Simulation summary

Task: estimate the RPBE result for diffusion of F along the Rh(111)–α-Al$_{2}$O$_{3}$(0001) coincidence boundary, Al$_{2}$O$_{3}$ being Al-terminated (commensurate 3:1 interface supercell, rotated 30°, Al$_{2}$O$_{3}$ strained -2.2%/-2.2%) (remark: the same calculation in r2SCAN missed its lab check; an idealized interface; the cell's two interfaces act on each other across the thin layer).
Answer: migration barrier of the pair of substitutional F and a vacancy on Rh sites (along [-101]) 2.03 eV and migration barrier of the pair of substitutional F and a vacancy on Rh sites (along [1-21]) 2.03 eV